DFT results

compound, symmetry, system, theory, remark, eigenvalue of the ¹³⁹La hyperfine interaction tensor with the smallest absolute value [MHz], intermediate-magnitude principal value of the ¹³⁹La hyperfine tensor [MHz], eigenvalue of the ¹³⁹La hyperfine interaction tensor with the largest absolute value [MHz]
hexagonal lanthana, "P-3m1, trigonal", "Sr_{La}-V_{O}, charge 0, spin 1/2, on the O site with 6 La at a mean 2.73 Å, about Cs symmetry, nucleus: La with 7 O at 2.35 to 2.73 Å, 5.52 Å from the atom with the most spin", DFT-HSE06, the isotropic part lacks core polarization, 9.73, 9.79, 10.2